Simulation summary

NiMoW<sub>2</sub> (space group Fm-3m) by EAM (force field) => incompressibility 268 GPa
Fe5Pt3 (space group I-4m2), at 3 GPa by MS1 => magnetization M 1.9 μ_B/atom
Cr<sub>2</sub>CaS<sub>4</sub> (space group P2/m), parallel spin alignment by r²SCAN => maximum site-projected spin moment 2.843 μB
Co<sub>2</sub>Fe<sub>7</sub> (space group P-3m1), under biaxial strain of +1% in the (0001) plane by EAM (force field) => elastic strain energy 2.721 meV per atom, avg. in-plane stress (+ = tension) 3.704 GPa
Zr<sub>4</sub>B<sub>3</sub>C (space group Pm-3m) by r²SCAN => theoretical density 5.933 g/cc, mean nearest-neighbour (NN) spacing 2.428 angstrom, cell parameter a 4.857 angstrom, average of the 6 shortest interatomic distances from the Zr site 2.428 angstrom
HgLi<sub>2</sub>GeS<sub>2</sub>Se<sub>2</sub> (space group Fmm2), under biaxial strain of +2% in the (001) plane, other dimensions fixed by GLLB-SC (remark: doubtful) => harmonic average of the effective mass of holes over crystal directions 1.213 m_0
Al<sub>2</sub>Cd<sub>2</sub>Se<sub>3</sub>Te<sub>2</sub> (space group P-3m1), under biaxial strain of -1.5% in the (0001) plane by r2SCAN+D3(BJ) => volume 27 Å^3/atom
La2FeTiSe6 (space group Fm-3m) by PBEsol (remark: doubtful) => magnetization M 0.2 μ_B/atom
FeTiSb (space group P6<sub>3</sub>mc) by LDA (remark: doubtful: it includes the strain energy of another functional's geometry) => formation energy -0.4 eV/atom
MgZrF6 (space group P4/mmm), P4/mmm order with 67% unlike pairs by MACE-MPA-0 (machine-learned potential) => relative energy E<sub>rel</sub> (reference: Fm-3m ordering) 82.64 meV per atom
In<sub>4</sub>AlSb<sub>3</sub>As<sub>2</sub> (space group R3m) by PET-OMat-S (machine-learned potential) => lowest Γ-point phonon frequency excluding acoustic modes (imaginary reported as negative) 25.24 cm^-1
TaTi3O8 (space group R-3) by HSE06 => near-Fermi-level density of states (DOS, window half-width ≈ 0.4 eV) 0.140 states/eV per atom, spin polarization P close to the Fermi level 98.96 %, maximum site-projected spin moment 0.278 μB
zincblende MgSe by PBEsol (remark: without LO-TO splitting) => highest optical phonon frequency at Γ 271 cm^-1
SnCuCo (space group I4mm), at p = 8 GPa by PBEsol => near-Fermi-level density of states (DOS, window half-width ≈ 0.2 eV) 0.578 states/eV per atom, Fermi-surface average of v<sub>F</sub> 4.093 10⁵ m/s, spin polarization P close to the Fermi level -17.96 %, maximum site-projected spin moment 0.676 μB
MgCu2SiTe4 (space group Amm2), on the lattice of MgCu2GeTe4 by optPBE-vdW => near-Fermi-level density of states (DOS, window half-width ≈ 0.2 eV) 0.300 states/eV per atom
RbAuTeSe2 (space group C2/c), on the lattice of CsAuTeSe2 by PBEsol => mean nearest-neighbour (NN) spacing 2.685 angstrom, average of the 9 shortest interatomic distances from the Rb site 3.715 angstrom
ZnCdNi<sub>2</sub>Se<sub>4</sub> (space group I-42m) by PBEsol => volume 21 Å^3/atom
CuAg<sub>9</sub> (space group P4/m) by PET-OMAD-S (machine-learned potential) => formation energy 0.0 eV/atom
L21 GaCo<sub>2</sub>Fe, at p = 3 GPa by WC => near-Fermi-level density of states (DOS, window half-width ≈ 0.2 eV) 0.279 states/eV per atom, Fermi-surface average of v<sub>F</sub> 6.032 10⁵ m/s, spin polarization P close to the Fermi level 55.52 %, maximum site-projected spin moment 2.733 μB
MoTa<sub>2</sub>Ti (space group Fm-3m) by WC => calculated band gap 0.0 eV
Cu<sub>2</sub>La<sub>2</sub>O<sub>5</sub> (space group Pbam), under biaxial strain of -0.8% in the (100) plane by r²SCAN => distance from Cu to its farthest first-shell neighbor 1.951 angstrom, relative change in the (100) interplanar spacing 0.956 %
CsVBr6 (space group F-43m) by r²SCAN => absorption edge at α = 10 μm⁻¹ 1.050 eV, optical constant n at 193 nm 1.587, k (193 nm) 0.035
C<sub>14</sub>H<sub>4</sub>S<sub>12</sub> (space group P-1), under biaxial strain of -2% in the (001) plane by mTASK (remark: doubtful) => harmonic average of the effective mass of holes over crystal directions 2.279 m_0
Cs4RbAuO2Te (space group P4/mmm), on the lattice of Cs4RbAuO2Se by SevenNet-0 (machine-learned potential) => incompressibility 18 GPa